crystal; space group; theory; remark; formation energy per atom [eV per atom]; measured
Cu3Sb; I4/mmm; DFT (r2SCAN); -; 0.14; Cu3Sb (phase not stated): formation enthalpy -2.5 kcal/mol (298 K)
GaPt2Ti; P63/mmc; rev-vdW-DF2; -; -0.80; -
CdCuAgGeSe4; I-4; r²SCAN+rVV10; -; -0.37; -
Sn8Rh3Co; P422; hybrid DFT (HSE06); -; -0.34; -
WGeSi; F222; LAK; -; 0.19; -
PbSnSSe; R3m; DFT (r2SCAN); -; -0.54; -
CuPtRuNb; Pmmm; DFT (PBEsol); -; -0.33; -
ZrTiSe4; P-1; DFT (PBEsol); -; -1.16; -
V2ZrB6; P6/mmm; PET-OMAD-S (machine-learned potential); -; -0.82; -
PtHfSrBaO6; Cm; MACE-MPA-0 (machine-learned potential); -; -2.59; -
CdCs2H4; I4/mmm; WC; -; -0.28; -
InGa3Al2As6; P3m1; r²SCAN+D4; doubtful: it includes the strain energy of another functional's geometry; -0.46; -
InAg6Sb; P-6m2; DFT (PBEsol); -; -0.02; -
BeMgGe2As4; I-4; SevenNet-l3i5 (machine-learned potential); -; -0.20; -
GaSn2CuO4; C2/m; hybrid DFT (HSE06); -; -1.24; -
antiperovskite PtMn3N; -; BEEF-vdW; not the ground state; -0.32; -
HfZrMoAu; P4mm; SevenNet-0 (machine-learned potential); doubtful: it relaxed to a cell whose proportions differ from the given one's by over 8%; -0.44; -
YMg5; P4/mmm; BEEF-vdW; -; -0.03; -
In5PAs4; I-4m2; rev-vdW-DF2; -; -0.18; -
MgZn2SeTe2; P3m1; DFT (r2SCAN); -; -0.78; -
W2IrCo; Pmmm; WC; -; -0.12; -
BiInSb2Se2Te4; Pm; r²SCAN+D3(BJ); -; -0.28; -
AlAgCl4; I-4; rVV10; doubtful: it relaxed to a cell whose proportions differ from the given one's by over 8%; -1.36; -
Al3InN2As2; P3m1; SCAN; -; -0.50; -